Computed values

- bare Ru(0001), ordered monolayer of the thiol C6H5F9S (R-SH → RS* + ½ H2, R = 1H,1H,2H,2H-perfluorohexyl), 3.17 molecules per nm², 2 per cell: rev-vdW-DF2 number of gauche torsions along the tails, Ng 0 per cell, average number of bonds anchoring the adsorbate to the surface 3 per molecule, mean bonding distance between sulfur in the molecule and ruthenium in the surface 2.42 angstrom
- pristine Re(0001), ordered monolayer of the amine C4H11N (R-NH2 → RNH2*, R = butyl), 1-molecule cell, 3.81 molecules/nm²: rev-vdW-DF2 number of gauche torsions along the tails, Ng 0 per cell, average number of bonds anchoring the adsorbate to the surface 1 per molecule, N–Re adsorption bond length (N of the molecule, Re of the surface) 2.29 angstrom